r²SCAN gives Th3B2C3 [P2/m] a crystal density of 9.66 g/cm³, an E_compound − E_competing phases of 4 meV per atom, a cohesive energy of 7.17 eV per atom and an electronic density of states at the Fermi level N(E_F) of 0.30 per eV per atom. In experiments on Th3B2C3 (P2/m), the density is 9.94 g/cm³ (from unit cell).
optB86b-vdW predicts that CdP2 [P63/mmc] has a crystal density of 4.50 g/cm³, an E_compound − E_competing phases of 187 meV per atom and an electronic density of states at the Fermi level N(E_F) of 0.11 per eV per atom. As measured, CdP2 (tetragonal) has a density of 4.19 g/cm³.
r²SCAN predicts that niningerite (MgS) has a crystal density of 2.66 g/cm³, an E_compound − E_competing phases of -842 meV per atom and a cohesive energy of 4.01 eV per atom. When MgS (Fm-3m) is measured, the density is 2.68 g/cm³ (cubic, theoretical density) and the cohesive energy is 4 eV per atom (from formation heats).
rev-vdW-DF2 predicts that CCl2F2 [Fdd2] has a crystal density of 2.03 g/cm³ and an E_compound − E_competing phases of 26 meV per atom.
r²SCAN gives VFe [Fd-3m] a crystal density of 7.24 g/cm³, an E_compound − E_competing phases of 33 meV per atom, a cohesive energy of 4.73 eV per atom and an electronic density of states at the Fermi level N(E_F) of 0.32 per eV per atom.
r2SCAN+rVV10 predicts that monoclinic ZnP2 has a crystal density of 3.63 g/cm³, an E_compound − E_competing phases of -107 meV per atom and a cohesive energy of 3.24 eV per atom. Experiment gives it a density of 3.55 g/cm³ (β, monoclinic).
r²SCAN gives Li4TiO4 [Cmcm] a crystal density of 2.61 g/cm³, an E_compound − E_competing phases of -5 meV per atom and a cohesive energy of 5.07 eV per atom.
r2SCAN+rVV10 gives CdI2-type HfSe2 a crystal density of 7.38 g/cm³, an E_compound − E_competing phases of -212 meV per atom and a cohesive energy of 5.58 eV per atom. As measured, it has a density of 7.46 g/cm³.
r²SCAN predicts that Gd2S3-type Sc2O3 [Pnma] has a crystal density of 4.43 g/cm³ and a cohesive energy of 7.01 eV per atom. Experimentally, Sc2O3 (Ia-3) has a cohesive energy of 7.07 eV per atom (heats of formation). Experimentally, Sc2O3 (body-centred cubic, Ia-3) has a density of 3.864 g/cm³.
r²SCAN predicts that MgTi4O8 [F-43m] has a crystal density of 3.81 g/cm³, an E_compound − E_competing phases of 59 meV per atom, a cohesive energy of 6.50 eV per atom and an electronic density of states at the Fermi level N(E_F) of 0.18 per eV per atom.
r2SCAN+U+rVV10 predicts that Y3VO6 [Ia-3] has a crystal density of 5.04 g/cm³ and an E_compound − E_competing phases of 104 meV per atom.
r2SCAN+rVV10 gives HfAs [P63/mmc] a crystal density of 10.56 g/cm³, an E_compound − E_competing phases of 41 meV per atom, a cohesive energy of 6.05 eV per atom and an electronic density of states at the Fermi level N(E_F) of 0.46 per eV per atom.
r²SCAN gives HfS [Fm-3m] a crystal density of 10.25 g/cm³, an E_compound − E_competing phases of 445 meV per atom, a cohesive energy of 5.90 eV per atom and an electronic density of states at the Fermi level N(E_F) of 0.58 per eV per atom.
r²SCAN gives Fe3Ge2 [R-3m] a crystal density of 7.53 g/cm³, an E_compound − E_competing phases of 24 meV per atom, a cohesive energy of 4.39 eV per atom and an electronic density of states at the Fermi level N(E_F) of 0.51 per eV per atom.
r²SCAN predicts that Gd2MgNi2 [P4/mbm] has a crystal density of 7.40 g/cm³, an E_compound − E_competing phases of -2 meV per atom, a cohesive energy of 4.09 eV per atom and an electronic density of states at the Fermi level N(E_F) of 0.67 per eV per atom.
GGA-PBEsol predicts that CaAl2O4 [P21/m] has a crystal density of 3.63 g/cm³ and an E_compound − E_competing phases of -23 meV per atom. In experiments on CaAl2O4 (monoclinic, P21/c), the density is 2.98 g/cm³ (298 K).
r²SCAN predicts that CaZnGa4 [Cmcm] has a crystal density of 5.64 g/cm³, an E_compound − E_competing phases of 106 meV per atom, a cohesive energy of 2.74 eV per atom and an electronic density of states at the Fermi level N(E_F) of 0.30 per eV per atom.
r²SCAN gives LaCuOS [P4/nmm] a crystal density of 6.17 g/cm³, an E_compound − E_competing phases of -22 meV per atom and a cohesive energy of 5.67 eV per atom. When LaCuOS (P4/nmm) is measured, the density is 6.14 g/cm³ (measured density).
r²SCAN gives RbTe [P63/mmc] a crystal density of 3.81 g/cm³, an E_compound − E_competing phases of 33 meV per atom, a cohesive energy of 2.50 eV per atom and an electronic density of states at the Fermi level N(E_F) of 0.87 per eV per atom.
r2SCAN+rVV10 predicts that Ta3W2Mo4 [I4/mmm] has a crystal density of 14.72 g/cm³, an E_compound − E_competing phases of 7 meV per atom, a cohesive energy of 7.48 eV per atom and an electronic density of states at the Fermi level N(E_F) of 0.38 per eV per atom.
r²SCAN predicts that BaLa2O2 [P-3m1] has a crystal density of 6.16 g/cm³, an E_compound − E_competing phases of 239 meV per atom, a cohesive energy of 5.33 eV per atom and an electronic density of states at the Fermi level N(E_F) of 0.39 per eV per atom.
r²SCAN predicts that Ta4N5 [I4/m] has a crystal density of 13.12 g/cm³, an E_compound − E_competing phases of 52 meV per atom, a cohesive energy of 7.47 eV per atom and an electronic density of states at the Fermi level N(E_F) of 0.16 per eV per atom.
optB86b-vdW predicts that LaIr5 [P6/mmm] has a crystal density of 17.08 g/cm³, an E_compound − E_competing phases of 110 meV per atom and an electronic density of states at the Fermi level N(E_F) of 1.32 per eV per atom.
r²SCAN gives KTbGeS4 [P21] a crystal density of 3.69 g/cm³ and an E_compound − E_competing phases of -25 meV per atom.
r²SCAN predicts that Ca3Rh4Ga4 [I-43m] has a crystal density of 6.15 g/cm³, an E_compound − E_competing phases of 31 meV per atom, a cohesive energy of 4.31 eV per atom and an electronic density of states at the Fermi level N(E_F) of 0.32 per eV per atom.
r2SCAN+U predicts that MgMnFeTaO6 [R3] has a crystal density of 6.29 g/cm³ and an E_compound − E_competing phases of 30 meV per atom.
r2SCAN+rVV10 gives Y3Mg2Zn9 [Immm] a crystal density of 5.88 g/cm³, an E_compound − E_competing phases of 4 meV per atom, a cohesive energy of 2.63 eV per atom and an electronic density of states at the Fermi level N(E_F) of 0.44 per eV per atom.
r2SCAN+rVV10 gives ThSbSe [P4/nmm] a crystal density of 9.02 g/cm³, an E_compound − E_competing phases of 26 meV per atom, a cohesive energy of 5.42 eV per atom and an electronic density of states at the Fermi level N(E_F) of 0.43 per eV per atom.
r2SCAN+rVV10 gives MgSnO3 [R3c] a crystal density of 5.75 g/cm³, an E_compound − E_competing phases of 0 meV per atom and a cohesive energy of 5.15 eV per atom.
r2SCAN+rVV10 gives Sr4GeP4 [P-43n] a crystal density of 3.74 g/cm³, an E_compound − E_competing phases of -33 meV per atom and a cohesive energy of 4.06 eV per atom.
r2SCAN+D4 predicts that MoO3-II has a crystal density of 4.76 g/cm³ and an E_compound − E_competing phases of 26 meV per atom. As measured, MoO3 (Pnma) has a density of 4.7 g/cm³ (given as relative density).
r²SCAN gives Re3Fe [P63/mmc] a crystal density of 18.46 g/cm³, a cohesive energy of 6.63 eV per atom and an electronic density of states at the Fermi level N(E_F) of 0.83 per eV per atom.